Relaxed structures from a DFT study of these cases:
- an O vacancy with added 2 H near the interface of amorphous Al2O3 on SnO(001)
- an O vacancy near the interface of amorphous Al2O3 on SnO(001)

They can include metastable forms and reference structures, such as a clean host or a free molecule. Learned potentials proposed many of the starting structures, and made any amorphous part.

A periodic cell (Al50H2O122Sn48), relaxed in r2SCAN+rVV10:
222
Lattice="10.7281 0 0 0 10.7281 0 0 0 28.4067" pbc="T T T"
Sn 7.106 2.046 1.647
Sn 9.973 4.776 1.623
Sn 7.167 7.459 1.627
Sn 9.733 10.152 1.646
Sn 1.776 2.108 1.703
Sn 4.54 4.757 1.66
Sn 1.845 7.525 1.858
Sn 4.311 10.12 1.86
O 8.568 3.411 2.694
O 8.616 6.097 2.745
O 0.333 0.786 2.799
O 3.249 6.149 2.841
O 5.93 6.079 2.825
O 0.367 8.848 2.841
O 5.738 8.756 2.807
O 5.678 0.711 2.852
O 8.355 0.747 2.892
O 5.88 3.391 2.876
O 0.51 3.467 2.932
O 3.198 3.461 2.867
O 0.581 6.159 2.88
O 8.426 8.78 2.871
O 2.992 0.791 2.989
O 3.05 8.807 3.136
Sn 7.271 4.743 3.918
Sn 4.465 2.122 4.037
Sn 9.789 2.108 3.963
Sn 1.873 4.776 4.024
Sn 4.553 7.405 4.048
Sn 9.819 7.449 3.971
Sn 7.083 10.112 3.999
Sn 1.629 10.2 4.083
Sn 1.796 2.047 6.506
Sn 7.161 2.008 6.494
Sn 9.929 4.655 6.48
Sn 4.575 4.771 6.487
Sn 1.843 7.426 6.486
Sn 7.208 7.382 6.5
Sn 9.793 10.02 6.509
Sn 4.435 10.141 6.507
O 0.402 0.651 7.612
O 8.573 3.295 7.618
O 3.198 3.445 7.575
O 5.893 3.411 7.645
O 0.565 6.019 7.611
O 8.601 5.981 7.607
O 3.245 6.132 7.634
O 0.434 8.695 7.646
O 5.809 8.776 7.579
O 8.44 0.622 7.668
O 5.764 0.722 7.681
O 3.082 0.759 7.712
O 0.51 3.331 7.728
O 5.923 6.094 7.716
O 8.488 8.662 7.735
O 3.129 8.8 7.675
Sn 9.845 1.965 8.79
Sn 4.479 2.102 8.795
Sn 1.885 4.739 8.768
Sn 7.261 4.686 8.785
Sn 9.896 7.32 8.791
Sn 4.527 7.454 8.785
Sn 1.758 10.082 8.808
Sn 7.117 10.052 8.803
Sn 9.985 4.423 11.247
Sn 4.559 4.855 11.21
Sn 1.944 7.401 11.318
Sn 7.156 7.367 11.296
Sn 9.886 9.905 11.295
Sn 7.205 1.815 11.363
Sn 1.951 1.935 11.359
Sn 4.464 10.238 11.537
O 3.124 3.589 12.016
H 6.064 3.601 12.117
O 0.621 5.843 12.339
O 8.641 5.779 12.337
O 8.482 0.394 12.422
O 0.445 0.467 12.408
O 8.588 3.088 12.421
O 5.863 8.834 12.444
O 0.536 3.136 12.511
O 3.306 6.189 12.486
O 0.454 8.506 12.475
O 5.962 6.122 12.554
O 8.533 8.447 12.568
O 3.141 8.865 12.587
O 5.884 0.806 12.814
O 3.1 0.844 12.882
Sn 9.925 7.091 13.351
Sn 2.029 4.557 13.482
Sn 7.214 4.567 13.517
Sn 9.921 1.833 13.64
Sn 4.57 7.445 13.726
Sn 7.242 9.942 13.72
Sn 1.72 10.033 13.779
H 4.719 3.136 14.067
Sn 4.534 1.41 14.426
O 10.465 4.487 15.6
Al 10.387 6.456 15.873
O 1.491 6.192 16.059
O 3.055 8.736 16.401
Al 1.358 4.458 16.491
O 0.081 8.134 16.645
O 2.57 3.369 16.934
O 8.926 5.985 16.902
Al 1.857 7.656 16.945
Al 9.524 4.314 17.09
O 0.526 1.546 17.298
O 8.858 10.714 17.289
Al 3.851 9.737 17.546
O 8.606 2.91 17.554
Al 9.849 9.234 17.616
O 5.771 3.971 17.658
Al 2.15 1.935 17.796
O 3.358 0.644 17.892
Al 9.66 1.46 17.866
O 8.292 8.474 17.944
O 0.284 4.632 18.035
O 5.631 9.344 17.951
Al 7.307 10.151 18.156
Al 6.937 2.918 18.359
Al 8.338 6.783 18.365
O 4.343 6.62 18.471
O 1.703 7.047 18.64
O 6.68 1.175 18.675
O 6.734 6.58 18.895
Al 5.713 5.086 19.002
Al 5.504 7.847 18.955
O 3.047 9.251 19.081
O 10.687 9.38 19.188
Al 0.48 5.849 19.349
O 9.547 1.191 19.588
O 9.44 6.124 19.57
O 2.175 1.894 19.659
Al 3.215 6.104 19.686
Al 2.996 0.218 19.796
O 7.07 4.028 19.78
Al 1.561 8.522 19.911
O 7.652 10.057 19.943
O 1.875 4.952 20.169
Al 6.405 0.726 20.446
O 4.552 5.095 20.426
Al 9.512 10.031 20.431
O 4.541 0.53 20.636
O 5.654 8.34 20.686
Al 2.071 3.252 20.795
O 0.52 7.225 20.766
O 2.968 7.302 21.023
Al 9.955 1.981 21.059
O 1.867 9.946 21.065
Al 9.393 6.634 21.346
O 8.916 8.42 21.289
O 6.22 2.248 21.401
Al 7.201 8.952 21.512
O 0.546 3.009 21.583
Al 7.221 3.839 21.553
O 10.038 0.356 21.814
O 3.535 3.116 21.792
O 8.821 3.103 21.819
Al 4.6 1.743 21.948
O 7.838 5.758 21.877
Al 4.432 7.87 21.899
Al 1.454 6.387 22.075
O 6.84 10.632 22.084
Al 4.314 4.791 22.219
O 10.553 5.539 22.342
O 4.958 6.442 22.727
Al 2.07 9.439 22.728
Al 10.081 3.858 22.919
O 2.598 5.24 22.89
O 3.831 9.168 22.947
O 5.993 4.271 22.995
Al 6.704 6.293 23.13
O 6.88 8.188 23.079
O 1.463 7.806 23.223
Al 10.48 0.531 23.527
O 4.367 1.028 23.541
Al 7.368 0.559 23.597
O 1.342 10.572 23.831
O 10.469 2.25 23.919
O 7.269 2.216 24.113
O 8.93 10.629 24.112
O 9.09 4.353 24.337
Al 4.644 9.928 24.34
O 3.975 3.627 24.632
Al 2.631 4.779 24.624
Al 5.843 3.302 24.661
O 7.127 6.574 24.835
O 6.394 10.347 24.804
Al 1.423 7.402 24.934
Al 6.911 8.387 24.886
Al 3.711 1.782 25.078
O 1.048 4.251 25.194
O 5.113 8.354 25.237
Al 8.365 2.932 25.418
O 2.866 6.392 25.405
O 10.646 6.674 25.456
Al 0.464 2.493 25.567
O 3.581 10.565 25.619
O 2.074 1.788 25.685
Al 10.064 4.978 25.695
O 1.408 8.866 25.813
Al 1.662 10.682 25.803
O 5.271 1.984 25.873
O 6.957 3.972 25.892
Al 9.074 10.546 25.901
O 10.67 0.54 25.965
O 8.449 8.809 26.016
Al 7.042 5.657 26.338
Al 4.299 7.164 26.291
Al 6.301 0.689 26.404
O 8.003 1.135 26.408
O 9.829 3.271 26.446
Al 9.569 7.501 26.669
O 8.746 5.922 26.857
O 5.526 6.177 26.984
O 3.412 8.202 27.432
Al 3.865 9.957 27.381
Al 1.58 8.646 27.609
O 5.519 10.441 27.566
O 2.111 10.37 27.68
O 10.657 8.098 27.885

A periodic cell (Al50H2O122Sn48, charge +4), relaxed in r2SCAN+rVV10:
222
Lattice="10.7281 0 0 0 10.7281 0 0 0 28.4067" pbc="T T T"
Sn 7.089 2.106 1.601
Sn 4.513 4.785 1.617
Sn 9.965 4.805 1.581
Sn 7.124 7.523 1.585
Sn 9.709 10.172 1.608
Sn 1.762 2.105 1.665
Sn 1.806 7.523 1.865
Sn 4.277 10.143 1.856
O 8.557 3.468 2.671
O 8.582 6.154 2.669
O 0.313 0.786 2.779
O 5.656 0.764 2.798
O 8.335 0.804 2.84
O 3.187 3.463 2.832
O 3.211 6.149 2.83
O 5.893 6.136 2.787
O 0.326 8.85 2.835
O 5.7 8.81 2.825
O 5.873 3.443 2.856
O 0.502 3.465 2.899
O 0.544 6.16 2.892
O 8.383 8.835 2.854
O 2.972 0.795 2.987
O 3.011 8.81 3.13
Sn 9.77 2.135 3.909
Sn 7.256 4.806 3.858
Sn 9.764 7.471 3.927
Sn 7.058 10.178 3.95
Sn 4.456 2.154 3.987
Sn 1.856 4.767 3.985
Sn 4.523 7.42 4.015
Sn 1.591 10.211 4.051
Sn 1.79 2.052 6.436
Sn 7.154 2.109 6.41
Sn 9.912 4.694 6.409
Sn 4.554 4.8 6.42
Sn 1.775 7.394 6.398
Sn 7.156 7.475 6.424
Sn 9.752 10.059 6.419
Sn 4.413 10.19 6.417
O 3.207 3.433 7.541
O 8.552 6.064 7.499
O 0.38 0.643 7.584
O 8.433 0.725 7.585
O 5.751 0.81 7.578
O 8.575 3.387 7.626
O 0.521 6.009 7.617
O 3.194 6.12 7.58
O 0.388 8.7 7.599
O 3.062 8.793 7.584
O 5.737 8.869 7.601
O 3.066 0.75 7.689
O 0.516 3.314 7.707
O 5.893 3.492 7.666
O 5.878 6.184 7.678
O 8.428 8.757 7.701
Sn 9.828 1.992 8.7
Sn 4.482 2.126 8.711
Sn 1.876 4.719 8.71
Sn 7.25 4.791 8.699
Sn 9.836 7.358 8.701
Sn 4.447 7.51 8.666
Sn 1.72 10.064 8.686
Sn 7.093 10.162 8.728
Sn 4.598 5.238 11.006
Sn 1.757 1.706 11.112
Sn 9.864 4.578 11.166
Sn 1.709 7.286 11.204
Sn 7.315 7.319 11.161
Sn 9.729 9.861 11.291
Sn 4.362 10.037 11.277
H 4.433 2.747 11.443
Sn 7.456 1.976 11.516
O 8.631 5.994 12.103
O 4.288 3.352 12.199
O 5.723 6.505 12.249
O 0.477 0.43 12.278
O 3.08 5.958 12.271
O 3.027 8.706 12.342
O 8.952 3.099 12.42
O 8.441 0.4 12.498
O 0.997 3.055 12.526
O 0.474 5.769 12.504
O 0.314 8.472 12.533
O 3.259 0.75 12.55
O 8.352 8.495 12.71
O 5.622 9.376 12.802
Sn 9.744 7.075 13.427
O 6.251 1.674 13.484
Sn 1.95 4.66 13.508
Sn 4.55 7.591 13.619
Sn 1.691 9.885 13.62
Sn 10.188 1.947 13.654
Sn 4.152 2.076 13.928
Sn 7.311 9.958 13.893
H 6.762 2.124 14.174
O 10.39 4.452 15.665
Al 10.402 6.405 15.907
O 1.483 6.009 16.168
Sn 4.426 4.832 16.509
O 3.151 8.574 16.469
Al 1.157 4.196 16.718
O 0.137 8.084 16.673
O 8.873 6.043 16.915
Al 1.885 7.548 16.961
O 0.698 2.205 17.134
Al 9.392 4.38 17.132
O 3.472 0.747 17.177
O 2.793 3.674 17.222
O 9.095 0.047 17.308
O 8.52 2.912 17.43
Al 3.845 9.811 17.471
Al 9.834 1.621 17.749
Al 2.396 1.958 17.746
Al 9.945 9.23 17.66
O 5.727 3.934 17.856
O 8.336 8.536 17.934
O 5.646 9.343 17.972
O 0.129 4.634 18.143
Al 7.41 10.162 18.19
O 4.381 6.443 18.379
Al 8.379 6.856 18.4
Al 7.032 2.827 18.464
O 6.708 1.119 18.712
O 1.758 7.017 18.673
O 6.761 6.567 18.887
Al 5.506 7.826 18.922
O 2.935 9.503 18.992
Al 5.884 5.064 19.288
O 10.723 9.301 19.267
O 9.748 1.513 19.437
Al 0.498 5.839 19.43
O 2.343 1.776 19.571
O 9.441 6.179 19.617
Al 3.245 6.045 19.71
O 7.18 3.962 19.837
Al 1.663 8.449 19.959
O 7.794 10.062 19.979
Al 2.955 0.131 20.125
O 1.94 4.854 20.092
Al 6.457 0.647 20.513
O 4.607 5.101 20.501
Al 9.56 9.795 20.557
O 4.578 0.472 20.703
O 5.706 8.29 20.664
Al 2.128 3.178 20.763
O 0.619 7.135 20.825
O 3.111 7.397 20.869
Al 10.013 1.97 21.032
O 1.886 9.844 21.182
O 6.274 2.194 21.404
Al 9.312 6.501 21.416
O 8.908 8.296 21.382
O 0.643 2.917 21.595
Al 7.2 8.875 21.587
O 10.045 0.309 21.742
O 3.592 3.062 21.748
Al 7.272 3.747 21.683
O 8.881 3.042 21.856
O 7.768 5.667 21.9
Al 4.493 7.834 21.929
Al 4.664 1.708 22.014
O 6.853 10.555 22.117
Al 1.348 6.286 22.223
Al 4.299 4.722 22.306
O 10.49 5.44 22.36
O 4.917 6.378 22.768
O 2.567 5.166 22.891
Al 2.089 9.331 22.857
Al 10.107 3.747 23.015
O 5.988 4.207 23.037
O 3.853 9.104 22.986
O 6.814 8.098 23.109
Al 6.654 6.198 23.2
O 1.478 7.704 23.3
Al 10.475 0.462 23.5
O 4.376 0.972 23.567
Al 7.362 0.49 23.651
O 10.477 2.162 23.925
O 1.318 10.502 23.857
O 7.248 2.161 24.116
O 8.939 10.552 24.1
O 9.059 4.271 24.367
Al 4.647 9.84 24.41
O 3.965 3.563 24.608
Al 5.824 3.229 24.723
Al 2.607 4.698 24.661
O 6.39 10.27 24.834
O 7.112 6.496 24.876
Al 6.894 8.308 24.945
Al 1.419 7.318 25.035
Al 3.697 1.697 25.11
O 1 4.175 25.143
O 5.1 8.272 25.284
Al 8.339 2.848 25.473
O 2.857 6.297 25.453
O 10.627 6.596 25.491
Al 0.441 2.404 25.599
O 3.567 10.506 25.648
O 2.063 1.734 25.71
Al 10.027 4.906 25.736
O 1.397 8.809 25.849
O 5.253 1.918 25.907
O 6.942 3.897 25.937
Al 9.077 10.472 25.911
Al 1.646 10.628 25.866
O 10.657 0.49 26
O 8.435 8.742 26.021
Al 6.291 0.627 26.449
O 7.995 1.074 26.387
Al 7.026 5.581 26.393
Al 4.285 7.091 26.355
O 9.818 3.2 26.471
Al 9.546 7.435 26.704
O 8.73 5.851 26.891
O 5.515 6.104 27.034
Al 3.851 9.898 27.436
O 3.391 8.143 27.468
O 5.518 10.358 27.586
Al 1.557 8.597 27.663
O 2.092 10.321 27.71
O 10.623 8.058 27.906

A periodic cell (Al50H2O122Sn48, charge +4), relaxed in r2SCAN+rVV10:
222
Lattice="10.7281 0 0 0 10.7281 0 0 0 28.4067" pbc="T T T"
Sn 7.162 2.116 1.636
Sn 9.966 4.832 1.617
Sn 7.11 7.531 1.626
Sn 9.737 10.196 1.639
Sn 1.838 2.107 1.699
Sn 4.525 4.771 1.655
Sn 1.795 7.526 1.875
Sn 4.311 10.127 1.867
O 8.558 6.181 2.719
O 0.383 0.803 2.793
O 5.724 0.754 2.784
O 8.608 3.498 2.754
O 5.87 6.127 2.823
O 8.405 0.833 2.91
O 5.924 3.434 2.877
O 0.557 3.484 2.885
O 3.242 3.451 2.921
O 3.187 6.132 2.852
O 0.52 6.182 2.93
O 5.698 8.801 2.891
O 0.325 8.868 2.861
O 8.382 8.863 2.876
O 3.045 0.777 3.038
O 3.005 8.792 3.153
Sn 9.847 2.155 3.945
Sn 7.258 4.819 3.904
Sn 4.532 2.129 4.02
Sn 1.865 4.777 4.013
Sn 4.503 7.41 4.05
Sn 9.76 7.498 3.959
Sn 7.083 10.196 3.985
Sn 1.622 10.209 4.074
Sn 1.897 2.05 6.44
Sn 9.892 4.742 6.449
Sn 7.234 2.119 6.502
Sn 4.558 4.786 6.474
Sn 1.764 7.405 6.463
Sn 7.129 7.502 6.507
Sn 9.764 10.082 6.488
Sn 4.455 10.153 6.5
O 0.466 0.681 7.551
O 5.846 0.789 7.608
O 0.576 3.346 7.633
O 3.152 6.092 7.638
O 8.513 6.109 7.57
O 3.258 3.414 7.651
O 5.953 3.477 7.694
O 0.479 6.037 7.667
O 5.831 6.173 7.707
O 0.359 8.731 7.664
O 3.046 8.762 7.683
O 3.149 0.727 7.753
O 8.532 0.765 7.765
O 8.652 3.425 7.764
O 8.4 8.796 7.795
O 5.724 8.867 7.752
Sn 9.971 2.042 8.704
Sn 1.863 4.723 8.739
Sn 1.735 10.079 8.734
Sn 4.553 2.101 8.777
Sn 7.228 4.821 8.781
Sn 9.817 7.38 8.779
Sn 4.426 7.464 8.776
Sn 7.107 10.176 8.832
Sn 1.471 1.765 10.96
Sn 4.556 5.091 11.096
Sn 9.792 4.696 11.207
Sn 7.337 1.831 11.314
Sn 1.774 7.311 11.331
Sn 7.143 7.439 11.347
Sn 9.833 9.859 11.33
H 4.2 2.595 11.563
Sn 4.38 10.07 11.628
O 8.567 6.109 12.224
O 0.603 0.421 12.338
O 0.528 3.126 12.311
O 4.231 3.196 12.334
O 3.043 5.828 12.377
O 5.703 6.271 12.354
O 8.663 0.635 12.456
O 0.437 5.804 12.523
O 0.328 8.475 12.501
O 8.541 3.332 12.631
O 3.032 8.593 12.61
O 8.424 8.699 12.733
O 6.052 0.998 12.757
O 5.745 8.973 12.81
H 8.059 4.019 13.121
O 3.405 0.455 13.195
Sn 1.795 4.501 13.462
Sn 9.752 7.197 13.465
Sn 10.049 1.85 13.657
Sn 4.529 7.365 13.758
Sn 1.756 9.931 13.848
Sn 7.233 10.123 13.845
Sn 4.613 1.891 13.995
O 10.367 4.464 15.627
Al 10.406 6.413 15.9
O 1.495 5.997 16.102
Sn 4.476 4.431 16.201
O 3.148 8.583 16.416
Al 1.155 4.191 16.649
O 0.155 8.065 16.677
O 8.872 6.045 16.893
Al 1.916 7.519 16.928
O 3.442 0.726 17.104
O 0.657 2.182 17.101
O 2.779 3.59 17.1
Al 9.395 4.385 17.115
O 9.084 0.044 17.266
O 8.515 2.925 17.422
Al 3.848 9.802 17.441
Al 9.952 9.232 17.63
Al 9.802 1.615 17.728
Al 2.349 1.913 17.697
O 5.699 3.914 17.774
O 8.345 8.541 17.905
O 5.65 9.364 17.942
O 0.155 4.641 18.09
Al 7.409 10.172 18.154
Al 7.009 2.846 18.434
O 4.412 6.509 18.43
Al 8.385 6.862 18.378
O 1.772 7.019 18.646
O 6.704 1.133 18.677
O 6.777 6.593 18.871
Al 5.524 7.853 18.914
O 2.94 9.505 18.965
Al 5.801 5.122 19.176
O -0.001 9.323 19.236
O 9.729 1.476 19.417
Al 0.506 5.84 19.394
O 2.341 1.773 19.524
O 9.451 6.164 19.58
Al 3.248 6.069 19.69
O 7.115 4.012 19.772
Al 1.648 8.463 19.928
O 7.783 10.074 19.943
Al 2.958 0.136 20.099
O 1.94 4.864 20.058
Al 6.459 0.659 20.478
O 4.589 5.092 20.471
Al 9.554 9.828 20.517
O 4.58 0.483 20.673
Al 2.129 3.184 20.723
O 5.696 8.319 20.655
O 0.6 7.152 20.785
O 3.069 7.387 20.894
Al 10.001 1.982 21
O 1.886 9.856 21.153
O 8.909 8.316 21.337
O 6.277 2.212 21.36
Al 9.334 6.524 21.378
O 0.637 2.926 21.543
Al 7.258 3.789 21.609
Al 7.202 8.891 21.564
O 10.038 0.326 21.721
O 3.582 3.063 21.723
O 8.871 3.078 21.799
O 7.785 5.69 21.871
Al 4.482 7.843 21.909
Al 4.671 1.724 21.981
O 6.859 10.574 22.089
Al 1.377 6.314 22.173
Al 4.304 4.734 22.267
O 10.512 5.46 22.328
O 4.931 6.391 22.737
Al 2.088 9.347 22.829
O 2.578 5.184 22.864
Al 10.098 3.776 22.968
O 5.992 4.216 22.996
O 3.852 9.118 22.966
O 6.832 8.118 23.092
Al 6.668 6.217 23.169
O 1.472 7.723 23.271
Al 10.476 0.484 23.472
O 4.388 0.988 23.538
Al 7.365 0.507 23.624
O 1.32 10.522 23.829
O 10.481 2.19 23.886
O 7.258 2.176 24.092
O 8.942 10.573 24.078
O 9.066 4.294 24.336
Al 4.653 9.861 24.381
O 3.972 3.582 24.58
Al 2.616 4.72 24.63
Al 5.833 3.247 24.685
O 6.395 10.288 24.814
O 7.111 6.511 24.853
Al 6.901 8.324 24.923
Al 1.422 7.338 25.004
Al 3.703 1.722 25.077
O 1.012 4.199 25.128
O 5.105 8.295 25.27
Al 8.344 2.87 25.443
O 2.863 6.32 25.425
O 10.632 6.618 25.474
Al 0.448 2.431 25.561
O 3.57 10.523 25.619
O 2.067 1.752 25.676
Al 10.034 4.927 25.705
O 1.401 8.829 25.824
Al 1.648 10.65 25.832
O 5.259 1.938 25.875
O 6.945 3.917 25.906
Al 9.08 10.494 25.886
O 10.661 0.512 25.97
O 8.441 8.761 26.005
Al 4.289 7.108 26.334
Al 6.292 0.647 26.423
O 7.997 1.091 26.372
O 9.823 3.22 26.439
Al 7.029 5.599 26.37
Al 9.552 7.454 26.686
O 8.733 5.872 26.87
O 5.52 6.124 27.02
Al 3.852 9.915 27.397
O 3.39 8.161 27.451
Al 1.56 8.62 27.634
O 5.507 10.4 27.578
O 2.101 10.341 27.687
O 10.632 8.078 27.892

A periodic cell (Al50H2O122Sn48, charge +4), relaxed in r2SCAN+rVV10:
222
Lattice="10.7281 0 0 0 10.7281 0 0 0 28.4067" pbc="T T T"
Sn 1.745 2 1.719
Sn 7.083 2.009 1.678
Sn 4.518 4.639 1.675
Sn 9.941 4.743 1.651
Sn 7.154 7.425 1.658
Sn 9.728 10.118 1.674
Sn 1.834 7.415 1.863
Sn 4.315 9.996 1.885
O 8.531 3.41 2.748
O 5.905 5.999 2.816
O 8.589 6.093 2.795
O 0.371 8.781 2.848
O 5.667 0.628 2.865
O 0.316 0.719 2.893
O 8.339 0.747 2.937
O 3.165 3.317 2.902
O 0.474 3.403 2.942
O 3.225 5.999 2.872
O 0.557 6.095 2.944
O 5.74 8.673 2.909
O 8.426 8.78 2.913
O 2.979 0.644 3.003
O 5.847 3.312 2.956
O 3.049 8.661 3.176
Sn 7.24 4.71 3.935
Sn 4.434 1.999 4.044
Sn 9.765 2.076 3.987
Sn 1.852 4.672 4.031
Sn 9.812 7.418 3.988
Sn 7.077 10.08 4.023
Sn 4.53 7.279 4.062
Sn 1.624 10.088 4.095
Sn 1.732 1.902 6.517
Sn 7.122 1.992 6.451
Sn 4.549 4.604 6.454
Sn 9.938 4.656 6.491
Sn 1.82 7.277 6.523
Sn 7.189 7.39 6.505
Sn 4.389 9.938 6.528
Sn 9.76 10.008 6.524
O 5.713 0.612 7.602
O 3.167 3.22 7.603
O 8.548 3.348 7.608
O 5.914 5.994 7.633
O 8.601 6.039 7.613
O 0.401 8.632 7.643
O 3.027 0.537 7.716
O 0.335 0.588 7.729
O 8.383 0.678 7.677
O 5.857 3.302 7.727
O 3.237 5.896 7.651
O 5.771 8.676 7.739
O 0.489 3.268 7.756
O 0.575 5.943 7.757
O 3.095 8.564 7.787
O 8.443 8.734 7.793
Sn 7.241 4.675 8.746
Sn 4.444 1.918 8.755
Sn 9.764 1.97 8.792
Sn 1.914 4.574 8.79
Sn 4.515 7.232 8.807
Sn 9.866 7.316 8.808
Sn 1.711 9.938 8.827
Sn 7.07 10.085 8.803
Sn 4.581 4.42 11.242
Sn 9.982 4.578 11.215
Sn 1.709 1.72 11.28
Sn 6.975 1.86 11.3
Sn 1.911 7.151 11.275
Sn 7.223 7.335 11.285
Sn 9.69 9.951 11.258
Sn 4.349 9.816 11.411
O 8.695 6.007 12.231
O 0.373 8.484 12.297
O 0.273 0.452 12.428
O 8.297 0.596 12.439
O 3.298 3.027 12.357
O 3.324 5.752 12.409
O 5.596 0.626 12.517
O 0.553 3.113 12.485
O 8.613 3.284 12.46
O 0.647 5.803 12.485
O 5.996 5.949 12.498
O 3.044 8.441 12.64
O 5.746 8.632 12.576
O 8.458 8.637 12.634
O 2.921 0.385 12.666
H 8.2 3.969 13.005
H 6.685 5.48 12.988
Sn 9.881 7.195 13.365
Sn 1.951 4.409 13.511
Sn 4.217 1.671 13.718
Sn 9.838 1.828 13.662
Sn 4.463 7.19 13.743
Sn 1.564 9.767 13.7
Sn 7.08 9.983 13.699
O 10.459 4.572 15.599
Al 10.431 6.548 15.874
Sn 4.562 4.118 16.07
O 1.543 6.216 16.054
O 3.186 8.732 16.399
Al 1.303 4.483 16.531
O 0.154 8.196 16.658
O 8.944 6.094 16.887
Al 1.935 7.704 16.929
O 2.775 3.634 17.05
Al 9.528 4.432 17.107
O 3.514 0.865 17.156
O 0.624 2.023 17.185
O 9.003 0.102 17.274
O 8.598 3.019 17.518
Al 3.883 9.926 17.452
Al 9.929 9.317 17.63
Al 2.305 1.97 17.708
Al 9.78 1.616 17.81
O 5.712 3.97 17.761
O 8.347 8.59 17.919
O 5.667 9.456 17.949
O 0.302 4.733 18.034
Al 7.392 10.245 18.158
Al 8.415 6.906 18.367
Al 7.039 2.943 18.459
O 4.434 6.625 18.455
O 1.791 7.143 18.634
O 6.717 1.234 18.685
O 6.801 6.662 18.852
Al 5.564 7.94 18.918
O 2.946 9.612 18.961
Al 5.787 5.217 19.146
O 0.01 9.432 19.215
Al 0.549 5.934 19.371
O 9.671 1.357 19.511
O 2.359 1.878 19.543
O 9.492 6.202 19.56
Al 3.273 6.183 19.7
O 7.106 4.12 19.776
Al 1.632 8.582 19.917
O 7.745 10.146 19.945
Al 2.976 0.241 20.099
O 1.967 4.981 20.078
Al 6.467 0.754 20.483
O 4.603 5.184 20.471
Al 9.56 10.023 20.471
O 4.595 0.577 20.686
Al 2.155 3.288 20.724
O 5.716 8.401 20.661
O 0.603 7.254 20.768
O 3.064 7.472 20.929
Al 10.013 2.046 21.036
O 1.899 9.961 21.15
O 8.946 8.437 21.292
O 6.295 2.31 21.366
Al 9.39 6.646 21.356
O 0.642 3.028 21.508
Al 7.241 8.991 21.548
Al 7.276 3.898 21.603
O 3.599 3.162 21.738
O 10.067 0.41 21.781
O 8.887 3.174 21.793
O 7.834 5.799 21.869
Al 4.502 7.939 21.91
Al 4.69 1.823 21.988
Al 1.428 6.422 22.142
O 6.884 10.674 22.097
Al 4.336 4.836 22.267
O 10.557 5.565 22.325
O 4.973 6.493 22.739
Al 2.109 9.448 22.822
O 2.614 5.288 22.867
Al 10.117 3.889 22.953
O 6.023 4.315 22.997
O 3.875 9.217 22.967
O 6.886 8.225 23.093
Al 6.716 6.331 23.162
O 1.491 7.825 23.259
Al 10.505 0.577 23.516
O 4.415 1.086 23.549
Al 7.39 0.603 23.63
O 1.361 10.622 23.843
O 10.524 2.299 23.879
O 7.288 2.271 24.106
O 8.96 10.674 24.106
O 9.097 4.394 24.335
Al 4.68 9.963 24.377
O 4.001 3.68 24.589
Al 2.646 4.821 24.625
Al 5.863 3.348 24.687
O 6.42 10.389 24.828
O 7.142 6.614 24.856
Al 6.935 8.427 24.922
Al 1.444 7.434 24.985
Al 3.732 1.826 25.084
O 1.049 4.302 25.144
O 5.136 8.395 25.271
Al 8.372 2.971 25.447
O 2.89 6.424 25.415
O 10.659 6.718 25.477
Al 0.484 2.541 25.556
O 3.596 10.615 25.623
O 2.097 1.849 25.689
Al 10.065 5.026 25.702
Al 1.678 0.017 25.824
O 1.419 8.923 25.817
O 5.286 2.039 25.885
O 6.975 4.018 25.91
Al 9.098 10.596 25.905
O 10.688 0.608 25.96
O 8.473 8.859 26.029
Al 4.318 7.197 26.322
Al 6.313 0.747 26.437
O 8.019 1.189 26.402
O 9.853 3.317 26.438
Al 7.058 5.701 26.371
Al 9.587 7.548 26.695
O 8.764 5.968 26.877
O 5.545 6.219 27.023
O 3.41 8.242 27.442
Al 3.88 9.995 27.383
Al 1.593 8.701 27.61
O 5.517 10.511 27.599
O 2.132 10.419 27.696
O 10.68 8.151 27.91
